Simulation summary

[r2SCANh] Cd₈Sn₄Ge₄SbP₁₅ (P1): magnetic moment per atom = 0.00 μ_B/atom
[r2SCAN+rVV10] Cs₂Sb₃Te₆ (C2/m), (010) facet: E_vac − E_VBM = 4.29 eV
[r2SCAN] HoPtIn intermetallic (P6̄2m), (303̄2) facet: work function Φ = 3.77 eV
[r2SCAN] Ca2AuSi3 (Fmmm), (110) surface: surface energy = 1.07 J m⁻²
[r2SCAN] ScNi₅ intermetallic (P6/mmm), face: (0 0 1): surface energy γ of the (001) face with its energetically favored termination = 1.89 J m⁻², Φ_(001) (most stable termination) = 2.45 eV
[r2SCAN+rVV10] Cs6BaBr8 (R-3): magnetic moment per atom = 0.00 μ_B/atom
[the study of doping limits (r2SCAN+rVV10, against HSE06's band edges)] BiCuP₂S₆ (P1̄): n-type Fermi-level pinning position below the conduction band edge = 0.77 eV
[r2SCAN] Cu₂CdSiSe₃S (Cm): crystal density = 5.19 g/cm3, signed distance to the hull of all other phases (positive above) = 7 meV atom⁻¹, cohesive energy = 3.52 eV per atom
[HSE06] lithium niobium tungsten oxide Li₂₄Nb₇WO₂₈ (P1): theoretical bandgap = 1.30 eV
[r2SCAN+rVV10] Y3U2O10 (C2/m): B0 = 200 GPa
[r2SCAN] Fe2Al (P-3m1), (01-11) surface: ΔE_H* (r2SCAN) = -0.54 eV, CH₃ adsorption energy using the regularized-restored SCAN (r²SCAN) functional = 0.58 eV, difference in adsorption energy (H minus CH₃) at the r2SCAN level = -1.12 eV
[r2SCAN] magnesium titanium nitride Mg₄TiN₄ (Cmcm): shear modulus of elasticity = 62 GPa, elastic modulus (E) = 162 GPa
[r2SCAN+rVV10] CdI2-type rhodium ditelluride: heat of formation = -0.44 eV per atom
[r2SCAN] barium neodymium tantalum oxide Ba₂NdTaO₆ (Fm3̄m): crystal density = 7.19 g/cm3, signed distance to the hull of all other phases (positive above) = 15 meV atom⁻¹
[PBEsol] La3Co (Pnma): heat of formation = -0.09 eV per atom
[r2SCAN] silver zinc gallium sulfide AgZn₂GaS₄ (I4̄), neutral missing Ag atom (v_Ag): ΔM_tot per vacancy = 0.00 Bohr magnetons
[r2SCAN] BaAl2O(BO3)2 (R32), (0001) surface: surface energy = 0.77 J m⁻²
[r2SCAN+rVV10] beryllia (Pm3̄n): crystal density = 2.49 g/cm3, signed distance to the hull of all other phases (positive above) = 129 meV atom⁻¹, cohesive energy = 6.24 eV per atom [measured: BeO (P63mc): cohesive energy = 1172 kJ/mol (heats of formation); BeO (wurtzite, P63mc): density = 3.02 g/cm³ (ceramic, 298 K)]
[r2SCAN] niobium ruthenium boride Nb₂RuB₂ (P4/mnc): V/N = 11.9 Å^3/atom
[r2SCAN] Ag4Zn3Al2 (P-1), interstitial B: binding energy (BE) of one additional B atom = -2.28 eV, relaxation volume of one B interstitial = 11.9 Å³, ΔM_tot of the cell on adding one B atom = 0.00 Bohr magnetons
[r2SCAN+rVV10] PdAuIn₂ intermetallic (Fm3̄m): B0 = 119 GPa
[r2SCAN] vanadium tungsten silicide V₅W₅Si₆ (Cm), interstitial He (Heᵢ): binding energy (BE) of one additional He atom = -3.91 eV, relaxation volume of one He interstitial = 5.4 Å³, ΔM_tot of the cell on adding one He atom = 0.00 Bohr magnetons
[r2SCAN] Sm2Mn2O7 (Fd-3m) (remark: 4f levels left out): theoretical bandgap = 1.56 eV
[RPBE] BaAuZn2Ge (I4mm), (103) surface: RPBE-calculated nitrogen adsorption energy ΔE_N* = 0.81 eV
[r2SCAN] SrIr3B2 (P6/mmm): crystal density = 13.86 g/cm3, signed distance to the hull of all other phases (positive above) = 34 meV atom⁻¹, cohesive energy = 6.50 eV per atom, density of states at the Fermi level = 0.16 per eV per atom
[r2SCAN] Re3Ni (Pm-3m): theoretical bandgap = 0.00 eV
[PBEsol against the same mixture relaxed again] strontium molybdenum oxide Sr₄MoO₆ (R3̄c), compare: mixture: PBEsol decomposition energy ΔE_decomp (compound minus competing-phase mixture) = 58 meV atom⁻¹
[r2SCAN] Sc₃As₂Te (I4/mmm): E_surf for the lowest-energy termination of the most easily formed face = 0.30 J m⁻², work function of the most stable termination of the lowest-energy surface = 3.36 eV
[r2SCAN] Ti₇GeO₁₆ (Pc), (111̄) facet: surface energy = 1.14 J m⁻²
[r2SCAN+rVV10] In3Te2Se2 (C2/m): B0 = 46 GPa
[a search for surface states (r2SCAN)] gallium aluminum arsenide GaAl₂As₃ (Cc) (remark: may differ on a face or cut of like energy): theoretical intrusion of empty surface bands into the bulk gap = 0.54 eV, theoretical in-gap extent of occupied surface states above the bulk VBM = 0.00 eV, theoretical portion of the bandgap spanned by surface states = 0.54 eV
[r2SCAN] wurtzite-stannite Li₂CdGeS₄, (120) facet: surface energy = 0.33 J m⁻²